First-principles data

DFT-r2SCAN gives Au2Mg5 (C2/c) an EFG tensor eigenvalue V_zz for Au of -11.3 ×10²¹ V/m², an EFG asymmetry parameter η at the Au site of 0.37, a magnitude of e²qQ/h at the Au site of 149 MHz and a highest Au NQR frequency of 76.3 MHz.